First-principles data

[DFT-r2SCAN] zinc blende GaN with Be on 16.7% of the cation sites and Zr on 16.7% of the cation sites, stress-free, one quasi-random Ga32Be8Zr8N48 cell (remark: not checked against measurements; sensitive to the k-mesh or electronic state): total energy relative to the wurtzite structure = 25.9 meV per formula unit
[DFT (LDA)] Zn/Si co-substituted Al0.67Sc0.33N in the layered hexagonal phase, kept flat, with cation-site fractions of 8.33% and 8.33%, respectively, σ = 0, single SQS configuration, Al24Sc16Si4Zn4N48 (remark: not checked against measurements): total energy relative to the wurtzite structure = 70.8 meV per formula unit
[DFT-r2SCAN] rock-salt AlN co-doped with 8.33 at.% Sr and 8.33 at.% Si (cation basis), σ = 0, single SQS configuration, Al40Sr4Si4N48 (remark: the same calculation in r2SCAN+rVV10 missed its lab check): total energy relative to the wurtzite structure = 489.9 meV per formula unit
[DFT-PBEsol] rock-salt GaN co-doped with 12.5 at.% Mg and 12.5 at.% Sn (cation basis), σ = 0, single SQS configuration, Ga36Mg6Sn6N48 (remark: the same calculation in r2SCAN+rVV10 missed its lab check): total energy relative to the wurtzite structure = 600.9 meV per formula unit
[DFT (LDA)] rock salt ZnS with Ca on 25% of the cation sites, stress-free, one quasi-random Zn36Ca12S48 cell (remark: the same calculation in r2SCAN+rVV10 missed its lab check): total energy relative to the wurtzite structure = 222.4 meV per formula unit
[DFT-r2SCAN] layered hexagonal Zn0.67Mg0.33O with Zr donors on 4.17% of the cation sublattice and compensating metal-site vacancies on 4.17% of it, flat layers imposed, σ = 0, single SQS configuration, Zn28Mg16Zr2O48 (remark: not checked against measurements): total energy relative to the wurtzite structure = 21.6 meV per formula unit
[DFT-PBEsol] Li/Si co-substituted AlN in the layered hexagonal phase, kept flat, with cation-site fractions of 8.33% and 16.7%, respectively, σ = 0, single SQS configuration, Al36Si8Li4N48 (remark: not checked against measurements): total energy relative to the wurtzite structure = 216.8 meV per formula unit
[DFT-r2SCAN] zinc blende BeO with Zn on 41.7% of the cation sites, stress-free, one quasi-random Be28Zn20O48 cell (remark: not checked against measurements): total energy relative to the wurtzite structure = -13.4 meV per formula unit
[r2SCAN+rVV10] zinc blende AlN with Ga on 4.17% of the cation sites and Lu on 4.17% of the cation sites, stress-free, one quasi-random Al44Ga2Lu2N48 cell (remark: not checked against measurements): total energy relative to the wurtzite structure = 50.6 meV per formula unit
[DFT (LDA)] Mg/Ge co-substituted GaN in the layered hexagonal phase, kept flat, with cation-site fractions of 4.17% and 4.17%, respectively, σ = 0, single SQS configuration, Ga44Mg2Ge2N48 (remark: not checked against measurements): total energy relative to the wurtzite structure = 463.2 meV per formula unit
[r2SCAN+rVV10] rock-salt AlN co-doped with 8.33 at.% In and 8.33 at.% La (cation basis), σ = 0, single SQS configuration, Al40In4La4N48 (remark: this method missed its lab check): total energy relative to the wurtzite structure = 504.5 meV per formula unit
[DFT-PBEsol] zinc-blende-type GaN alloyed with Zn and Sn at cation fractions of 25% and 25%, respectively, σ = 0, single SQS configuration, Ga24Zn12Sn12N48 (remark: not checked against measurements): total energy relative to the wurtzite structure = -0.6 meV per formula unit